Simulation summary

Task: estimate the SOGGA result for mitrofanovite Pt3Te4 (R-3m, rhombohedral) (at 1 GPa).
Answer: near-Fermi-level density of states (DOS, window half-width ≈ 0.2 eV) 0.312 states/eV per atom

Task: estimate the PBEsol result for Zr3Ti3CoSeS (P-6, hexagonal).
Answer: near-Fermi-level density of states (DOS, window half-width ≈ 0.2 eV) 0.737 states/eV per atom, Hill-averaged shear modulus GH 82.10 GPa, VRH Young's modulus 208.4 GPa, C11 243.2 GPa, C12 89.16 GPa and C13 112.1 GPa

Q: What does AM05 give for fcc metallic rhodium (+1% biaxial strain in the (110) plane)?
A: The near-Fermi-level density of states (DOS, window half-width ≈ 0.2 eV) is 1.316 states/eV per atom, the average vF is 6.064 10⁵ m/s, the E(ε) − E(0) is 4.925 meV atom⁻¹ and the ⟨σ∥⟩ (tension positive) is 6.105 GPa.

Task: estimate the PBEsol result for Rb2CuMnCl6 (P-3m1).
Answer: near-Fermi-level density of states (DOS, window half-width ≈ 0.2 eV) 0.424 states/eV per atom, near-EF spin polarization 97.72 % and maximum local spin moment 3.839 μB